First-principles data

reaction Rh(CH3CH(CH2)CH3)F* → RhF* + CH3CH(CH2)CH3* on Al/Rh-terminated RhAl(110)
functional: r2SCAN+rVV10//rev-vdW-DF2
remark: the same calculation in rev-vdW-DF2 missed its lab check; further bonds break past the saddle
activation barrier from the adsorbed reactant: 1.03 eV

bond scission of adsorbed SiCl3OCH3 that gives CH3O* and SiCl3* on the Si-terminated (10-12) surface of TaSi2
functional: optB88-vdW//rev-vdW-DF2
remark: the same calculation in rev-vdW-DF2 missed its lab check; DFT didn't follow the whole path
activation barrier from the adsorbed reactant: 0.47 eV
energy of the transition state relative to the gas-phase reactant: -0.17 eV

loss of one H atom from adsorbed RuH2(PF3)3 to the Ru(0001) surface, leaving RuH(PF3)3* and H*
functional: optB88-vdW//rev-vdW-DF2
remark: the same calculation in rev-vdW-DF2 missed its lab check
activation barrier from the adsorbed reactant: 0.10 eV

the reaction Al(CH3)ClI* → Al(CH3)I* + Cl* on Al/Sc-terminated Al3Sc(111)
functional: rev-vdW-DF2
remark: this method missed its lab check
activation barrier from the adsorbed reactant: 0.31 eV
energy of the transition state relative to the gas-phase reactant: -1.78 eV

the reaction Ir(CH2CHCH2)(CO)2* → Ir(CH2CHCH2)(CO)* + CO* on Ir(111)
functional: rev-vdW-DF2
remark: this method missed its lab check
activation barrier from the adsorbed reactant: 0.28 eV

the reaction SiCl2CH3* → CH3* + SiCl2* on Si-terminated MnP-type RhSi(011) (axes b < a < c)
functional: optB88-vdW//rev-vdW-DF2
remark: the same calculation in rev-vdW-DF2 missed its lab check
activation barrier from the adsorbed reactant: 0.92 eV

splitting of surface-bound Mo(NH3)Br into surface-bound Mo(NH3) and one bromine adatom on the (001) face of beta-Mo2N terminated by molybdenum and nitrogen
functional: RPBE//rev-vdW-DF2
remark: the top lies below the separated reactants or products
activation barrier from the adsorbed reactant: 0.17 eV

splitting of chemisorbed CH3CCH into adsorbed CH2CCH and a hydrogen adatom on Si-terminated NiSi2(111)
functional: RPBE//rev-vdW-DF2
activation barrier from the adsorbed reactant: 1.09 eV
energy of the transition state relative to the gas-phase reactant: 0.13 eV

dissociation step *SiF2CH3 → *CH3 + *SiF2 on the (110) facet of Mo
functional: optB88-vdW//rev-vdW-DF2
remark: the same calculation in rev-vdW-DF2 missed its lab check
activation barrier from the adsorbed reactant: 0.66 eV

dissociation of adsorbed SiF2I2 into adsorbed SiFI2 and adsorbed F on the Si-terminated (021) surface of C49-TiSi2 (indexed with a < c < b)
functional: optB88-vdW//rev-vdW-DF2
remark: the same calculation in rev-vdW-DF2 missed its lab check; the path may rise further; only an estimate, as no saddle converged
activation barrier from the adsorbed reactant: 0.60 eV
energy of the transition state relative to the gas-phase reactant: 0.05 eV

the reaction CHCCHCHC* → CCHCHC* + CH* on Al-terminated θ-CuAl2(001)
functional: rev-vdW-DF2
remark: this method missed its lab check; the surface itself rearranges
activation barrier from the adsorbed reactant: 1.59 eV

reaction Rh(acac)(CO)2* → Rh(CH3C(O)CHC(CH2)O)(CO)2* + H* on Rh(111) precovered with 10.2 H per nm², 1.57 nm² cell, acac: acetylacetonate
functional: RPBE//rev-vdW-DF2
activation barrier from the adsorbed reactant: 0.70 eV
energy of the transition state relative to the gas-phase reactant: 0.30 eV
energy of the transition state less that on the clean surface, both relative to the gas: 0.55 eV